Crystal  Space group  Case  Theory  Remark  Result
tetragonal TiLaO2Te  P4/mmm  -  WC  -  density of states within about 0.2 eV of the Fermi level 0.433 states/eV per atom
GaTaAs2Cl2  Pm  at 1 GPa  DFT (LDA)  -  computed smallest direct gap 0.565 eV
VGa2  P6222  -  revTPSS  -  density of states within about 0.2 eV of the Fermi level 0.842 states/eV per atom
tetragonal VTiO4  P-42_1m  +1.5% (001) biaxial strain, out-of-plane dimension fixed  DFT (PBEsol)  -  density of states within about 0.4 eV of the Fermi level 0.401 states/eV per atom; spin polarisation near the Fermi level 81.84 %; largest spin moment on one atom 0.930 μB; mean in-plane stress, positive in tension 6.917 GPa
orthorhombic MoW3Se8  Imm2  -  TPSS  doubtful  mean electron mass 0.48 electron masses
rhombohedral BiRbO2  R-3m  -  PBE+D3(BJ)  -  computed smallest direct gap 1.569 eV
trigonal Al3P2As  P3m1  biaxial ε∥ = -2.4%, (0001) plane  DFT (r2SCAN)  -  volume 20.6 Å³ per atom
orthorhombic SnSi3CGe3  Pmm2  -3.6% (001) biaxial strain, out-of-plane dimension fixed  PBEsol+D3(BJ)  -  density of states within about 0.2 eV of the Fermi level 0.138 states/eV per atom